Simulation summary

formula, space group, functional, result
rhombohedral V2Eu2BaO8, R-3m, r2SCAN meta-GGA, atomic volume 14.2 Å3/atom
La2MnRh4Sb3, P-4m2, r2SCAN meta-GGA, minimum Rh–Sb interatomic distance 2.58 angstrom; minimum Mn–Rh interatomic distance 2.59 angstrom; minimum La–Sb interatomic distance 3.38 angstrom